DFT results

* atomic N adsorbed on Ru(0001), with a full layer of H in fcc hollows, coverage 0.99 per nm²: rev-vdW-DF2 (remark: at best metastable, as a reacted form is lower in r2SCAN+rVV10; a bond of the surface opens) minimum N-Ru distance between adsorbate N and surface Ru 1.95 Å
* NMe3 adsorbed on bare RuO2(110), coverage 0.85 per nm², intact: rev-vdW-DF2 minimum N-Ru distance between adsorbate N and surface Ru 2.30 Å
* HNEtMe adsorbed on bare RuAl(110), molecular adsorbate, areal density 1.00 nm⁻²: rev-vdW-DF2 minimum N-Ru distance between adsorbate N and surface Ru 2.29 Å